Calculated properties

At the SCAN+rVV10 level, trigonal GaSiO3 (P-31m) shows a ΔE_f of -2.4 eV atom⁻¹.
According to PBEsol+D3(BJ), orthorhombic Ca3SiO (Imma) (remark: doubtful: it includes the strain energy of another functional's geometry) has a ΔE_f of -1.6 eV atom⁻¹.
According to MS1, Ba4Hg2As3P (Cm) (remark: doubtful: it includes the strain energy of another functional's geometry) has a ΔE_f of -1.0 eV atom⁻¹.
At the r2SCAN level, tetragonal TaCo4Al5 (101) (P4/mmm) (8.3 Å slab) shows a D(E) averaged from about 0.2 eV below to about 0.2 eV above E_F of 0.616 states/eV per atom.